Relaxed structures from a DFT study of these cases:
- atomic B on the N-terminated ε-TaN(10-11) surface; 1.2 B atoms/nm²
- subsurface interstitial B under the N-terminated ε-TaN(10-11) surface; 1.2 B atoms/nm²
- inward diffusion of B at the N-terminated ε-TaN(10-11) surface; 1.2 B atoms/nm²
- outward diffusion of B at the N-terminated ε-TaN(10-11) surface; 1.2 B atoms/nm²
- the transition state for diffusion of B into the N-terminated ε-TaN(10-11) surface; 1.2 B atoms/nm²

They can include metastable forms, forms that only their symmetry keeps from distorting, and reference structures, such as a clean host or a free molecule. Many lattices were held, and may come from another functional. Learned potentials proposed many of the starting structures, and made any amorphous part.

A slab (1 B, 45 N and 45 Ta atoms), relaxed in rev-vdW-DF2 with the first 33 atoms held:
91
Lattice="9.488 0 0 -3.4012 8.8574 0 0 0 25.2" pbc="T T F"
N 0.359 2.33 5.5
N 5.551 5.282 5.5
N 1.255 8.235 5.5
Ta 6.535 0.306 6.053
Ta 2.239 3.258 6.053
Ta -2.057 6.211 6.053
Ta 0.359 0.523 6.462
N 7.238 2.316 6.462
Ta 5.551 3.475 6.462
N 2.942 5.268 6.462
Ta 1.254 6.428 6.462
N -1.355 8.221 6.462
Ta 3.671 0.74 6.87
Ta -0.625 3.692 6.87
Ta 4.566 6.645 6.87
N 3.864 2.828 7.423
N -0.433 5.78 7.423
N 4.759 8.732 7.423
N 5.551 0.68 7.949
N 1.254 3.633 7.949
N 6.446 6.585 7.949
Ta 7.431 1.608 8.502
Ta 3.134 4.561 8.502
Ta -1.162 7.513 8.502
N 2.942 0.666 8.91
Ta 1.254 1.825 8.91
N -1.355 3.619 8.91
Ta 6.446 4.778 8.91
N 3.837 6.571 8.91
Ta 2.15 7.73 8.91
Ta 4.566 2.043 9.318
Ta 0.27 4.995 9.318
Ta 5.462 7.948 9.318
N -0.431 1.178 9.885
N 4.757 4.137 9.883
N 0.473 7.086 9.897
N 6.444 2.023 10.387
N 2.14 4.928 10.419
N -2.141 7.88 10.414
Ta 8.33 2.924 10.953
Ta 4.017 5.862 10.962
Ta -0.261 8.824 10.963
Ta 6.515 0.196 11.217
N 3.836 1.967 11.38
Ta 2.144 3.12 11.376
N -0.464 4.926 11.377
Ta -2.151 6.08 11.376
N 4.743 7.862 11.369
Ta 0.266 0.383 11.787
Ta 5.436 3.374 11.782
Ta 1.166 6.284 11.803
N 0.448 2.476 12.342
N 5.638 5.452 12.343
N 1.427 8.404 12.421
N 2.123 0.316 12.863
N 7.333 3.327 12.85
N 3.027 6.205 12.884
B 5.912 0.226 13.261
Ta -0.284 4.203 13.444
Ta 3.883 1.306 13.464
Ta 4.87 7.155 13.463
N 9.023 0.298 13.835
Ta 7.461 1.575 13.847
N 4.729 3.248 13.832
Ta 3.034 4.396 13.846
N 0.379 6.146 13.838
Ta -1.267 7.362 13.842
Ta 1.121 1.68 14.27
Ta 6.326 4.655 14.251
Ta 1.964 7.351 14.439
N 5.656 0.725 14.695
N 1.328 3.759 14.808
N 6.518 6.74 14.785
N 3.007 1.58 15.349
N -1.302 4.539 15.327
N 3.915 7.459 15.357
Ta 4.92 2.614 15.907
Ta 5.816 8.517 15.943
Ta 0.579 5.522 15.999
N 0.409 1.641 16.344
Ta 8.168 2.709 16.29
N 5.602 4.59 16.319
Ta 3.846 5.606 16.296
Ta -0.433 8.577 16.284
N 1.298 7.53 16.463
Ta 6.351 0.1 16.594
Ta 2.039 3.052 16.612
Ta -2.256 6.016 16.602
N 6.495 2.002 17.125
N 2.186 4.937 17.198
N -2.101 7.921 17.159
